Calculated properties

With HSE06 ΔSCF on r²SCAN+rVV10 geometries, we obtain for a Ga atom (bonded to 3 N, and to O of the surface) of intact adsorbed Ga(NMe2)3 on amorphous InGaZnO4 with 6.9 OH groups/nm² (adsorption density 0.86 nm⁻²) (remark: its lab check passed, but had no case like this; one small patch, and a learned potential made the glass; the surface is metastable, as it has a lower form; its calibration, in a metal, may not carry over; a bond of the surface opens) a Ga 2p3/2 BE (vs. E_vac of the adsorbate-free surface, one-point calibration to experiment) of 1122.07 eV.
Calculations on a surface Ga atom (bonded to 4 O, and to 2 O of the adsorbate; 1.9 Å below the adsorbate-free surface's top heavy atom) beside the adsorbed product of the step OH* + AcOH → OAc* + H2O on hydroxylated (010) face of beta-Ga2O3 bearing 5.8 terminal and 5.8 bridging OH groups per square nanometer (adsorption density 0.73 nm⁻²) with HSE06 ΔSCF on r²SCAN+rVV10 geometries (remark: its lab check passed, but had no case like this; its calibration, in a metal, may not carry over; the product may have lower forms) yield a Ga 2p3/2 BE (vs. E_vac of the adsorbate-free surface, one-point calibration to experiment) of 1122.74 eV.
With HSE06 ΔSCF on r²SCAN+rVV10 geometries, we obtain for a surface Ga atom (bonded to 3 N, and to O of the adsorbate; 1.6 Å below the adsorbate-free surface's top heavy atom) beside reacted MoO2Cl2 (turned into Cl2FMoO2 (with F from the slab, on F and Ga)) on GaN(10-10), with one F on each top Ga and one H on each top N (adsorption density 1.01 nm⁻²) (remark: its lab check passed, but had no case like this; its calibration, in a metal, may not carry over; other products may be lower) a Ga 2p3/2 BE (vs. E_vac of the adsorbate-free surface, one-point calibration to experiment) of 1123.97 eV.
Calculations on a Ga atom (bonded to O and 2 C, and to O of the surface) of intact adsorbed GaMe2(OiPr) on α-cristobalite SiO2(101) with 4.9 single silanols per nm² (coverage 0.61 per nm²) with r²SCAN ΔSCF on r²SCAN+rVV10 geometries (remark: its lab check passed, but had no case like this; its calibration, in a metal, may not carry over) yield a Ga 2p3/2 BE (vs. E_vac of the adsorbate-free surface, one-point calibration to experiment) of 1123.05 eV.
With PBEsol ΔSCF on r²SCAN+rVV10 geometries, we obtain for a Ga atom (in C2H6Ga; bonded to 2 C, and to 2 O of the surface) of reacted GaMe3 (split into C2H6Ga (on O) and CH3 (on Al)) on bare amorphous Al2O3 (coverage 0.90 per nm²) (remark: its lab check passed, but had no case like this; one small patch, and a learned potential made the glass; its calibration, in a metal, may not carry over; other products may be lower) a Ga 2p3/2 BE (vs. E_vac of the adsorbate-free surface, one-point calibration to experiment) of 1122.74 eV.